First-principles data

| crystal | system | theory | remark | result |
|---|---|---|---|---|
| the reaction Rh(CH2CHCH2)3* → Rh(CH2CHCH2)2* + CH2CHCH2* on Rh(211) precovered with 7.3 CO per nm² | 1.78 nm² cell | harmonic transition-state theory on rev-vdW-DF2 | this method missed its lab check on clean surfaces' barriers; any barrier to entering the layer is left out; may be too fast, as any rise to the separated fragments isn't counted | log10 of the probability of reaction per impinging gas molecule at 300 °C, provided the layer does not block it 0.0 |
| the reaction SiH3CH3* → SiH2CH3* + H* on Si-terminated NiSi2(111) precovered with 7.8 CO per nm² | 1.15 nm² cell | harmonic transition-state theory on rev-vdW-DF2 | this method missed its lab check on clean surfaces' barriers; the layer has a lower arrangement that the search missed; the surface itself rearranges; the layer is metastable | log10 of the probability of reaction per impinging gas molecule at 300 °C, provided the layer does not block it -4.8 |
| the reaction RhCl3* → RhCl2* + Cl* on Si-terminated MnP-type RhSi(011) (axes b < a < c) precovered with 15.2 H per nm² | 1.58 nm² cell | harmonic transition-state theory on optB88-vdW//rev-vdW-DF2 | the same calculation in rev-vdW-DF2 missed its lab check on clean surfaces' barriers; the saddle has no imaginary mode on a rigid slab; may be too fast, as any rise to the separated fragments isn't counted | log10 of the probability of reaction per impinging gas molecule at 300 °C, provided the layer does not block it 0.0 |
| SiH3CH3(a) → CH3(a) + SiH3(a) on Si-terminated CoSi2(111) with 6.3 adsorbed CH2CHCH2 per nm² | simulation cell of 1.12 nm² in the surface plane | harmonic transition-state theory on rev-vdW-DF2 | this method missed its lab check on clean surfaces' barriers; the barrier may be too high, as the path starts above the reactants' lowest state; a structure isn't fully relaxed; the surface itself rearranges; the layer rearranges into a higher form than its reference, and a lower one may exist; the search may have missed a lower arrangement of the layer; the barrier may be too low, as DFT didn't follow the whole path | log10 of the probability of reaction per impinging gas molecule at 300 °C, provided the layer does not block it -29.5 |
| reaction TiCpCl3* → Ti(cyclo[CCHCHCHCH])Cl3* + H* on Al-terminated Al3Ti(110) precovered with 7.1 CH3 per nm² | simulation cell of 1.4 nm² in the surface plane | harmonic transition-state theory on optB88-vdW//rev-vdW-DF2 | the same calculation in rev-vdW-DF2 missed its lab check on clean surfaces' barriers; the layer has a lower arrangement that the search missed; the search may have missed a lower arrangement of the layer; the layer is metastable; may be too fast, as any rise to the separated fragments isn't counted | log10 of the probability of reaction per impinging gas molecule at 300 °C, provided the layer does not block it -18.3 |
| dissociation step *Al(CH3)3 → *Al(CH3)2 + *CH3 on Br/Mo(321) with 6.3 Br atoms per nm² already on the surface | simulation cell of 1.11 nm² in the surface plane | harmonic transition-state theory on rev-vdW-DF2 | this method missed its lab check on clean surfaces' barriers; may be too fast, as any rise to the separated fragments isn't counted | log10 of the probability of reaction per impinging gas molecule at 300 °C, provided the layer does not block it -3.0 |
| reaction SiH3N(CH3)2* → N(CH3)2* + SiH3* on Ni-terminated δ-Ni2Si(100) (axes b < a < c) precovered with 2.9 CH2CHCH2 per nm² | simulation cell of 1.05 nm² in the surface plane | harmonic transition-state theory on RPBE//rev-vdW-DF2 | the barrier may be too high, as the path starts above the reactants' lowest state; the layer rearranges into a higher form than its reference, and a lower one may exist; may be too fast, as any rise to the separated fragments isn't counted | log10 of the probability of reaction per impinging gas molecule at 300 °C, provided the layer does not block it -21.4 |
| reaction Ir(MeCp)(chd)* → Ir(cyclo[CH2CHCHCHCHCH])(MeCp)* + H* on Ir(211) precovered with 1.6 (MeCp) per nm² | 1.82 nm² cell, chd: 1,3-cyclohexadiene | harmonic transition-state theory on optB88-vdW//rev-vdW-DF2 | the same calculation in rev-vdW-DF2 missed its lab check on clean surfaces' barriers; may be too fast, as any rise to the separated fragments isn't counted | log10 of the probability of reaction per impinging gas molecule at 300 °C, provided the layer does not block it 0.0 |
| elementary step SiH2I2* → SiH2I* + I* on NiSi(111) (Ni/Si termination, PF3 precoverage 2.6 nm⁻²) | simulation cell of 1.16 nm² in the surface plane | harmonic transition-state theory on RPBE//rev-vdW-DF2 | the layer rearranges into a higher form than its reference, and a lower one may exist; any barrier to entering the layer is left out | log10 of the probability of reaction per impinging gas molecule at 300 °C, provided the layer does not block it -15.6 |
| the reaction Ru(CH2CHCHCH2)(PhEt)* → Ru(cyclo[C(CH2CH2)CHCHCHCHCH])(CH2CHCHCH2)* + H* on Ru(10-15) precovered with 1.2 PhEt per nm² | 1.69 nm² cell, PhEt: ethylbenzene | harmonic transition-state theory on RPBE//rev-vdW-DF2 | the barrier may be too high, as the path starts above the reactants' lowest state; may be too fast, as any rise to the separated fragments isn't counted | log10 of the probability of reaction per impinging gas molecule at 300 °C, provided the layer does not block it -5.2 |
| reaction Si2Cl6* → 2 SiCl3* on Si-terminated PtSi(011) (axes b < a < c) precovered with 3.8 PF3 per nm² | simulation cell of 1.58 nm² in the surface plane | harmonic transition-state theory on RPBE//rev-vdW-DF2 | the layer has a lower arrangement that the search missed; the surface itself rearranges; only an estimate, as no saddle converged; may be too fast, as any rise to the separated fragments isn't counted | log10 of the probability of reaction per impinging gas molecule at 300 °C, provided the layer does not block it -35.2 |
| SiCl4* → SiCl3* + Cl* step on Mo3Si(110) with Si termination and 4.4 Cl per nm² preadsorbed | simulation cell of 1.35 nm² in the surface plane | harmonic transition-state theory on r2SCAN+rVV10//rev-vdW-DF2 | the same calculation in rev-vdW-DF2 missed its lab check on clean surfaces' barriers; any barrier to entering the layer is left out; DFT didn't follow the whole path | log10 of the probability of reaction per impinging gas molecule at 300 °C, provided the layer does not block it -1.8 |
| elementary step H2* → 2 H* on the Si-terminated (112) surface of tetragonal MoSi2 bearing 8.1 preadsorbed Cl per nm² | simulation cell of 1.24 nm² in the surface plane | harmonic transition-state theory on RPBE//rev-vdW-DF2 | the layer has a lower arrangement that the search missed; the surface itself rearranges; counts from the reactant's rearranged layer; may include a further rebuilding of the surface; DFT didn't follow the whole path | log10 of the probability of reaction per impinging gas molecule at 300 °C, provided the layer does not block it -12.2 |
| elementary step TaBr5* → TaBr4* + Br* on the Si termination of TaSi2(10-12) at 13.8 nm⁻² H precoverage | simulation cell of 1.53 nm² in the surface plane | harmonic transition-state theory on r2SCAN+rVV10//rev-vdW-DF2 | the same calculation in rev-vdW-DF2 missed its lab check on clean surfaces' barriers; any barrier to entering the layer is left out; may be too fast, as any rise to the separated fragments isn't counted | log10 of the probability of reaction per impinging gas molecule at 300 °C, provided the layer does not block it -1.5 |
| SiCl3–Cl bond-breaking step SiCl4* → SiCl3* + Cl* on Si-terminated C54-TiSi2(111) with 10.3 Cl nm⁻² preadsorbed | simulation cell of 1.36 nm² in the surface plane | harmonic transition-state theory on optB88-vdW//rev-vdW-DF2 | the same calculation in rev-vdW-DF2 missed its lab check on clean surfaces' barriers; the layer has a lower arrangement that the search missed; the barrier may be too high, as the path starts above the reactants' lowest state; the surface itself rearranges; counts from the reactant's rearranged layer; the top may be too high, as its layer is in a higher form than the reactant's; may include a further rebuilding of the surface; the barrier may be too low, as DFT didn't follow the whole path; may be too fast, as any rise to the separated fragments isn't counted | log10 of the probability of reaction per impinging gas molecule at 300 °C, provided the layer does not block it -17.1 |
| reaction CoCp(CO)2* → Co(cyclo[CCHCHCHCH])(CO)2* + H* on Co/Si-terminated CoSi(100) precovered with 20.5 Co per nm² | simulation cell of 1.56 nm² in the surface plane | harmonic transition-state theory on rev-vdW-DF2 | this method missed its lab check on clean surfaces' barriers; may be too fast, as any rise to the separated fragments isn't counted | log10 of the reaction probability per incident gas molecule at 300 °C 0.0 |
| the reaction TiF4* → TiF3* + F* on Al-terminated γ-TiAl(110) precovered with 8.8 CH3 per nm² | 1.37 nm² cell | harmonic transition-state theory on RPBE//rev-vdW-DF2 | the layer has a lower arrangement that the search missed; the barrier may be too high, as the path starts above the reactants' lowest state; the surface itself rearranges; the layer rearranges into a higher form than its reference, and a lower one may exist; the search may have missed a lower arrangement of the layer; may include a further rebuilding of the surface; the layer is metastable; any barrier to entering the layer is left out; may be too fast, as any rise to the separated fragments isn't counted | log10 of the probability of reaction per impinging gas molecule at 300 °C, provided the layer does not block it -21.5 |
| reaction CH4* → CH3* + H* on Ru/Si-terminated CsCl-type RuSi(110) precovered with 8.2 CH3 per nm² | simulation cell of 0.97 nm² in the surface plane | harmonic transition-state theory on rev-vdW-DF2 | this method missed its lab check on clean surfaces' barriers; the barrier may be too high, as the path starts above the reactants' lowest state; the surface itself rearranges; the layer rearranges into a higher form than its reference, and a lower one may exist | log10 of the probability of reaction per impinging gas molecule at 300 °C, provided the layer does not block it -18.5 |
| reaction Ni(EtCp)2* → Ni(cyclo[C(CHCH3)CHCHCHCH])(EtCp)* + H* on Al/Ni-terminated NiAl(110) precovered with 2.4 (EtCp) per nm² | simulation cell of 1.64 nm² in the surface plane | harmonic transition-state theory on RPBE//rev-vdW-DF2 | the barrier may be too high, as the path starts above the reactants' lowest state; the layer rearranges into a higher form than its reference, and a lower one may exist; the search may have missed a lower arrangement of the layer; may be too fast, as any rise to the separated fragments isn't counted | log10 of the probability of reaction per impinging gas molecule at 300 °C, provided the layer does not block it -35.7 |
| the reaction Si2Cl6* → SiCl2SiCl3* + Cl* on Si-terminated IrSi(011) (axes b < a < c) precovered with 5.1 F per nm² | 1.57 nm² cell | harmonic transition-state theory on RPBE//rev-vdW-DF2 | the saddle has no imaginary mode on a rigid slab; may be too fast, as any rise to the separated fragments isn't counted | log10 of the probability of reaction per impinging gas molecule at 300 °C, provided the layer does not block it -33.0 |
| WCl6* dissociation to WCl5* + Cl* on the (112) face of Si-terminated tetragonal WSi2 carrying 4.8 CH3 per nm² | simulation cell of 1.24 nm² in the surface plane | harmonic transition-state theory on r2SCAN+rVV10//rev-vdW-DF2 | the same calculation in rev-vdW-DF2 missed its lab check on clean surfaces' barriers; the barrier may be too high, as the path starts above the reactants' lowest state; the layer rearranges into a higher form than its reference, and a lower one may exist; any barrier to entering the layer is left out | log10 of the probability of reaction per impinging gas molecule at 300 °C, provided the layer does not block it -0.5 |
| reaction Ru(EtCp)2* → Ru(EtCp)* + (EtCp)* on Al-terminated RuAl(100) precovered with 1.9 CH3CH(CH2)CH3 per nm² | simulation cell of 1.61 nm² in the surface plane | harmonic transition-state theory on RPBE//rev-vdW-DF2 | the path may rise further; only an estimate, as no saddle converged; may be too fast, as any rise to the separated fragments isn't counted | log10 of the probability of reaction per impinging gas molecule at 300 °C, provided the layer does not block it -40.0 |
| the reaction SiH2I2* → SiH2I* + I* on Si-terminated NbSi2(10-12) precovered with 3.9 N(CH3)2 per nm² | 1.53 nm² cell | harmonic transition-state theory on r2SCAN+rVV10//rev-vdW-DF2 | the same calculation in rev-vdW-DF2 missed its lab check on clean surfaces' barriers; the layer rearranges into a higher form than its reference, and a lower one may exist; any barrier to entering the layer is left out; only an estimate, as no saddle converged | log10 of the probability of reaction per impinging gas molecule at 300 °C, provided the layer does not block it -7.7 |